Calculated properties

| crystal | space group | case | theory | shortest B–N bond length, q = +1 [Å] | B off-site displacement, q = +1 [Å] |
|---|---|---|---|---|---|
| wurtzite GaN | P63mc | B on Ga's site | HSE | 1.52 | 0.50 |
| w-AlN | - | B dopant on an Al site | DD-RSH-CAM | 1.53 | 0.52 |